Calculated properties

a V$_{5}$MoFe$_{4}$(110) slab in P4/mmm, no. 123 (thickness t = 6.2 Å) was studied in vdW-DF2 (remark: doubtful), where its work function equals 4.9 eV.
a VWAl(11$\bar{2}$0) slab in P3m1, no. 156 (thickness t = 8.7 Å) was studied in PBEsol, where its work function equals 4.6 eV.
a CaAuInGa(110) slab in Cmc2$_{1}$, no. 36 (thickness t = 8.3 Å) was studied in r²SCAN, where its work function equals 3.0 eV.
The (100) surface of Hf2ZrN in Cmmm (4.8 Å film) was studied in N12, where its work function equals 3.6 eV.